Calculated properties

* orthorhombic Hg4SSeTe2 (Pmm2): GGA-PBE D(E) averaged from about 0.2 eV below to about 0.2 eV above E_F 0.521 states/eV per atom
* hcp Au (P63/mmc), +1.6% biaxial strain in the (11-20) plane, other dimensions held: r²SCAN (remark: doubtful) D(E) averaged from about 0.2 eV below to about 0.2 eV above E_F 0.290 states/eV per atom